Formula  Space group  Case  Functional  Remark  Result
Y2Pt4Al3Ge  P-4m2, tetragonal  neutral Ge_i, 30 atoms per supercell, pure elements as reference  DFT-PBEsol  -  E_f 2.4 eV
Ca4GeS5  -  (100)-oriented film, roughly 9 angstroms thick, using the ordered phase's crystallographic axes, outermost calcium atoms replaced by cadmium  HSEsol  -  calculated energy band gap 1.9 eV
ZnIn4P4S  R3m, rhombohedral  -  WC  doubtful: it includes the strain energy of another functional's geometry  ΔHf -0.3 eV atom⁻¹
3R β-CuCNS  R3m, rhombohedral  Mn_Cu, site fraction 1/8  DFT-r2SCAN  -  length of lattice vector a 3.801 Å; lattice constant c 16.42 Å; mean shortest interatomic distance from the doping site 1.921 Å; relative change in mean atomic volume 1.028 %
KNa2VSe4  -  (100)-oriented film, roughly 11 angstroms thick, using the ordered phase's crystallographic axes, outermost selenium atoms replaced by sulfur  DFT-HSE06  -  calculated smallest direct gap 2.070 eV
At2Br  C2, monoclinic  2D form, number of layers: 1  DFT (LDA)  -  electron effective mass 2.13 m_e
MnAu4Ag  P4/mmm, tetragonal  -  MACE-MPA-0 (machine-learned potential)  not the ground state  bulk modulus K 110 GPa
SrIr2P2  P3_2, trigonal  Pt_Ir (site 2 of 2), site fraction 1/18  DFT-HSE06  -  energy of substitution 0.6 eV
Sn2S3  -  neutral Sn-on-S antisite (3-fold site) in a sheet, 30-atom cell  TPSS  doubtful  calculated largest energy gap near the Fermi level 0.301 eV
BeHfSi  P63/mmc  -  DFT-r2SCAN  -  ΔHf -0.7 eV atom⁻¹
Ruddlesden-Popper Ba2ZrO4  I4/mmm, tetragonal  Si_O (next to 1 Zr), site fraction 1/20  DFT-HSE06  -  calculated largest energy gap near the Fermi level 1.635 eV; calculated energy gap between occupied and unoccupied states 0.000 eV; net spin magnetisation per cell 2 μB; max. atomic spin moment ms 0.959 μB
VRh2  -  (100)-oriented film, thickness ≈ 10 Å, Pt substituted for the outermost Rh  DFT-PBEsol  -  vacuum work function 4.9 eV